First-principles data

At the DFT-PBEsol level, Pb4SSeTe2 (space group Pmm2) shows an energy difference ΔE with respect to the Pmmm ordered configuration of -32.87 meV atom⁻¹. According to BLYP, B4CdMg (space group No. 8) (remark: doubtful: it includes the strain energy of another functional's geometry) has an energy difference ΔE with respect to the Pmmm ordered configuration of -4.798 meV atom⁻¹. According to SG4, TaNi3AlGa (space group Pmm2) (remark: doubtful: it includes the strain energy of another functional's geometry) has an energy difference ΔE with respect to the Pmmm ordered configuration of 1.019 meV atom⁻¹. According to SCAN+rVV10, Cd3MgS3Se (space group No. 42) (remark: doubtful: it includes the strain energy of another functional's geometry) has an energy difference ΔE with respect to the Pmmm ordered configuration of -2.758 meV atom⁻¹. At the SevenNet-l3i5 (machine-learned potential) level, LaYMnRh2 (space group Imm2) shows an energy difference ΔE with respect to the Pmmm ordered configuration of 1.015 meV atom⁻¹. According to RPA@r2SCAN, HfN4TiZr2 (space group No. 25) has an energy difference ΔE with respect to the Pmmm ordered configuration of -8.934 meV atom⁻¹. According to DFT (LDA), Cd2PbSe4Sn (space group No. 5) (remark: doubtful: it includes the strain energy of another functional's geometry) has an energy difference ΔE with respect to the Pmmm ordered configuration of -23.42 meV atom⁻¹. According to DFT (LDA), AgAuBa2In (space group No. 59) (remark: doubtful: it includes the strain energy of another functional's geometry) has an energy difference ΔE with respect to the Pmmm ordered configuration of -4.824 meV atom⁻¹. At the DFT-PBEsol level, InN4ScY2 (space group No. 25) shows an energy difference ΔE with respect to the Pmmm ordered configuration of -18.02 meV atom⁻¹. According to HSE12, FeMnNi2 (space group No. 25) (remark: doubtful: it includes the strain energy of another functional's geometry) has an energy difference ΔE with respect to the Pmmm ordered configuration of 56.74 meV atom⁻¹. At the optB88-vdW level, Mn2Nb5Ta5 (space group No. 25) (ordered, space group Pmm2, 52% unlike pairs) (remark: doubtful: it includes the strain energy of another functional's geometry) shows an energy difference ΔE with respect to the Pmmm ordered configuration of 6.528 meV atom⁻¹. According to RPA@r2SCAN, NiPtW2 (space group No. 123) has an energy difference ΔE with respect to the Pmmm ordered configuration of -11.11 meV atom⁻¹. According to BLYP, RuTa4W3 (space group No. 12) (remark: doubtful: it includes the strain energy of another functional's geometry) has an energy difference ΔE with respect to the Pmmm ordered configuration of 0.722 meV atom⁻¹.